tetragonal CaAuBi2 (P4/nmm, no. 129) by r2SCAN+rVV10 → EFG Vzz (Au) -2.03 ×10²¹ V/m², asymmetry parameter η of the Au EFG tensor 0.00, absolute value of the nuclear quadrupole coupling constant of gold 26.9 MHz, highest Au NQR frequency 13.4 MHz
kesterite Ag2ZnSnTe4 by GW (G0W0@r2SCAN) → theoretical direct band gap 0.97 eV, theoretical band-gap energy (incl. SOC) 0.79 eV, theoretical direct band gap with SOC 0.79 eV